First-principles data

| compound | space group | method | density of states at the Fermi level [per eV per atom] |
|---|---|---|---|
| Sm3Mn4Sn4 | Immm | r²SCAN | 0.54 |
| LaIrPtGa5 | Imm2 | r²SCAN | 0.30 |